1. orthorhombic (oIII, Pca2_1) HfO₂ with 3.12% of its oxygen sites left vacant without charge compensation, unstressed, Hf₃₂O₆₂ simulation cell, uniform polarization switching through a tetragonal intermediate structure: r2SCAN+rVV10 volume per cation site (at the transition state) 33.04 Å³, calculated band gap (at the transition state) 1.7 eV
2. amorphous oxide of Ga and Zn in the atomic ratio 5:1, O atom (bonded to 3 Ga; 3.36 Å from the defect) at interstitial H (charge +1; as a hydroxyl; nearest metals Ga at 2.3 Å, Ga at 2.4 Å, Zn at 2.4 Å, Ga at 2.7 Å and Ga at 2.8 Å): DFT-r2SCAN (remark: such values missed their lab check; a learned potential made the glass) quadrupole coupling C_Q of ¹⁷O 3.38 MHz, field-gradient asymmetry η 0.37
3. thermal atomic layer deposition of rhodium on Rh(111) with Rh(EtCp)(chd) as the precursor and O₃ as the co-reactant, doses: 10 Pa for 2 s then 100 Pa for 10 s, with 5 s purges, chd: 1,3-cyclohexadiene: a mean-field microkinetic model on optB88-vdW//rev-vdW-DF2 (worse than guessing on published processes) (remark: this model missed its lab check; the model has no sink for the precursor's carbon, so any that stays limits growth; no sign that the precursor is stable) highest temperature of the ALD window (scanned from 50 to 400 °C) 400 °C
4. Si/Ti co-doped tetragonal ZrO₂ (P42/nmc) with 6.25% Si and 6.25% Ti on the cation sites, cell and ions relaxed to zero stress, single Zr₂₈Si₂Ti₂O₆₄ SQS cell: r2SCAN+rVV10 (remark: the tetragonal cell is distorted, and is tetragonal only on average) effective coordination number of O 2.9, mean bond length of O 2.064 Å
5. boron nitride [F-43m], v_N–O_N, charge state 0: DFT-r2SCAN (remark: such values missed their lab check, which had only other elements) initial-state B 1s binding-energy shift from the perfect crystal (one atom 1.5 Å from the defect's centre, the lower in value of 2 sorts there) 0.63 eV, initial-state B 1s binding-energy shift from the perfect crystal (mean over 2 atoms 1.5 Å from the defect's centre, the higher in value of 2 sorts there) 0.71 eV, initial-state B 1s binding-energy shift from the perfect crystal (one atom 2.4 Å from the defect's centre) -1.02 eV, initial-state B 1s binding-energy shift from the perfect crystal (one atom 3.0 Å from the defect's centre) 0.41 eV, initial-state B 1s binding-energy shift from the perfect crystal (one atom 4.1 Å from the defect's centre) -1.67 eV
6. dissociation of an adsorbed C6 chain into CCCCC* and C* on the Si-terminated Mo₃Si(110) surface, chain-C6: a chain of bare carbon atoms: harmonic transition-state theory on optB88-vdW//rev-vdW-DF2 (remark: the same calculation in rev-vdW-DF2 missed its lab check on barriers) log10 of the forward rate constant in s⁻¹ (200 °C) 2.4, log10 of the forward rate constant in s⁻¹ (300 °C) 4.4, log10 of the forward rate constant in s⁻¹ (400 °C) 5.7, log10 of the backward rate constant in s⁻¹ (300 °C, per site at unit coverages) 8.1
7. a-Si₃N₄ with 4.3 NH₂/nm² and 4.3 NH/nm², C atom (in C5HF6O2, which has no bond to the surface; bonded to H and 2 C) of reacted hexafluoroacetylacetone (enol) (split into C5HF6O2 (with no bond to the surface) and H (on N)), adsorbed at an areal density of 0.86/nm²: HSE06 ΔSCF on r2SCAN+rVV10 geometries (remark: its lab check passed, but had no case like this; one small patch, and a learned potential made the glass; the surface is metastable, as it has a lower form; other products may be lower) core-level C 1s binding energy (from the vacuum level of the adsorbate-free surface, calibrated to one measured line) 288.41 eV
8. Cr adatom on free-standing 1L 1H-WSe₂ with one V_W point defect, landing site for approach from below: r2SCAN+rVV10 (remark: this method missed its lab check) height above the sheet's mid-plane 0.00 Å